DFT results

r²SCAN predicts that Cr₂Ni₉Rh (P4/mmm, #123) has a mean Bader charge (Cr) of 0.82 e, a mean Bader charge (Ni) of -0.15 e and a mean Bader charge (Rh) of -0.29 e.
r²SCAN gives CaIn₂Ga (I4/mmm, #139) a mean Bader charge (Ca) of 1.31 e, a mean Bader charge (In) of -0.36 e and a mean Bader charge (Ga) of -0.60 e.
r²SCAN gives HfTa₂Sn (P2₁/m, #11) a mean Bader charge (Hf) of 1.26 e, a mean Bader charge (Ta) of 0.15 e and a mean Bader charge (Sn) of -1.56 e.
r²SCAN predicts that YRh₆Si₄ (P-6m2, #187) has a mean Bader charge (Y) of 1.81 e, a mean Bader charge (Rh) of -0.75 e and a mean Bader charge (Si) of 0.68 e.